Calculated properties

r2SCAN on r2SCAN+rVV10 geometries run on fluorinated m-HfO₂(001) with 7.6 bridging F/nm², C atom (bonded to O and 2 C; one of 2 alike) of intact adsorbed acetylacetone (enol), surface coverage 0.95 nm⁻² (remark: one of several forms of this termination; the surface is metastable, as it has a lower form; less sure, as electrons probably drifted into a level that the hole pulls down) finished: q_Bader(C) with the core hole (hole charge included) = -0.44 e, extra electrons in the adsorbate's Bader volumes with the core hole relative to the ground state (overestimate of charge transfer) = 0.12